Simulation summary

crystal; space group; case; method; surface formation energy [J m⁻²]; observed
Rh7Nb (311) surface; Fm-3m; -; r²SCAN; 2.67; -
W7Ti (10-10) surface; R-3m; -; r2SCAN+rVV10; 4.02; -
Ir3Fe (221) surface; Pm-3m; -; r²SCAN; 2.58; -
Pt5Mn (010) surface; Cmmm; -; r²SCAN; 1.89; -
NdCuOTe; P4/nmm; (102) surface; r2SCAN+rVV10; 0.69; -
fcc Pd (211) surface; -; -; GGA-PBEsol; 1.94; Pd (fcc, Fm-3m): mean surface energy 2.1 J/m²
SnTi2O6 (10-12) surface; P-31m; -; r2SCAN+rVV10; 1.27; -
Sr10MnRu4O20; I4/mmm; (001) surface; r²SCAN; 0.75; -
Ti5As3 (100) surface; Pnma; -; r²SCAN; 1.52; -
Pt4B3 (101) surface; C2/c; -; r²SCAN; 1.14; -
TiIrGe; Pnma; (101) surface; r²SCAN; 1.85; -
Sc8CN3 (01-15) surface; R-3m; -; r²SCAN; 1.52; -
Rh3CaGe7 (21-31) surface; R-3c; -; r2SCAN+rVV10; 1.43; -
GaMg2AgTe4 (001) surface; I-42m; -; r²SCAN; 0.44; -
Li3ScO3; R-3; (11-23) surface; r²SCAN; 0.82; -
MgHgGe2P4; I-4; (100) surface; r2SCAN+rVV10; 0.97; -
LiLa3Ti4O12; Cm; (011) surface; r2SCAN+rVV10; 1.48; -
SnTl2TeSe4 (100) surface; I4/mcm; -; r2SCAN+rVV10; 0.30; -
Ta5Sr2O9 (201) surface; P4/mmm; -; r²SCAN; 1.52; -
TaLi5O5 (110) surface; C2/m; -; r2SCAN+rVV10; 0.95; -
VPrSrO4 (101) surface; I4mm; -; r²SCAN; 1.34; -
Rh2HoP2 (112) surface; P4/nmm; -; r²SCAN; 0.99; -
InKO (31-1) surface; C2/m; -; r2SCAN+rVV10; 0.32; -
fluorite-type SrCl2; Fm-3m; (331) surface; r2SCAN+rVV10; 0.38; -